rhombohedral Sc3InS6 (space group R3) was studied in HSE06, where its calculated E_gap equals 2.4 eV.
cubic RbBiO3 (space group Pm-3m) was studied in r2SCAN, where its ΔHf equals -1.2 eV per atom.
Within r2SCAN, orthorhombic Tl2Zn3Se4 (space group Pmc21) is found to have a V/N of 25 Å3/atom.
Within TASK, monoclinic ordered WAs2Te1.5Se0.5 (space group Pm) is found to have an excess of the minimum direct energy gap over Eg (DFT, TASK functional) of 0.32 eV.